DFT results

Compound; Space group; Functional; Volume [Å³/atom]
Ge3SiO8; P2/m; rigid-ion Morse (force field); 9.1